With r2SCAN, we obtain for Cs2PbBr2ClI in I4mm (remark: doubtful: the cell and its end members may not have kept one structure) an energy relative to the composition-weighted average of Cs₂PbBr₃I and Cs₂PbCl₃I in their I4mm forms of 14.86 meV atom⁻¹.